First-principles data

r²SCAN predicts that VIr2Pt (Ama2, no. 40) has a field gradient Vzz (V) of -1.82 ×10²¹ V/m², a field gradient's asymmetry (V) of 0.85, a quadrupole coupling size (V) of 2.29 MHz and a highest NQR line (V) of 0.452 MHz.

r²SCAN gives La2Ga3Si (Pmm2, no. 25) a field gradient Vzz (Si) of -2.13 ×10²¹ V/m² and a field gradient's asymmetry (Si) of 0.34.

r2SCAN+rVV10 gives Rb2SnTeS5 (Cmc21) a field gradient Vzz (Sn) of -13.4 ×10²¹ V/m², a field gradient's asymmetry (Sn) of 0.12, a field gradient Vzz (Te) of -30.1 ×10²¹ V/m² and a field gradient's asymmetry (Te) of 0.09.

r²SCAN predicts that NbPt8Zn2 (C2/m, no. 12) has a field gradient Vzz (Nb) of -1.70 ×10²¹ V/m², a field gradient's asymmetry (Nb) of 0.54, a quadrupole coupling size (Nb) of 13.2 MHz, a highest NQR line (Nb) of 2.14 MHz, a field gradient Vzz (Zn) of -2.19 ×10²¹ V/m² and a field gradient's asymmetry (Zn) of 0.36.

r²SCAN predicts that Y2AlSi2 (P4/mbm, no. 127) has a field gradient Vzz (Si) of -3.35 ×10²¹ V/m² and a field gradient's asymmetry (Si) of 0.10.

r2SCAN+rVV10 gives Tl3CeSb2Te6 (C2/m, no. 12) a field gradient Vzz (Sb) of -2.93 ×10²¹ V/m², a field gradient's asymmetry (Sb) of 0.23, a quadrupole coupling size (Sb) of 38.4 MHz and a highest NQR line (Sb) of 11.4 MHz.

r²SCAN gives GeV4Se8 (Imm2, no. 44) a field gradient Vzz (Ge) of -0.38 ×10²¹ V/m², a field gradient's asymmetry (Ge) of 0.69, a quadrupole coupling size (Ge) of 1.82 MHz and a highest NQR line (Ge) of 0.292 MHz.

r2SCAN+U gives MgCrSi2O6 (C2/c, no. 15) a field gradient Vzz (Mg) of -3.79 ×10²¹ V/m², a field gradient's asymmetry (Mg) of 0.07, a quadrupole coupling size (Mg) of 18.2 MHz, a highest NQR line (Mg) of 5.46 MHz, a field gradient Vzz (Cr) of 8.18 ×10²¹ V/m² and a field gradient's asymmetry (Cr) of 0.14.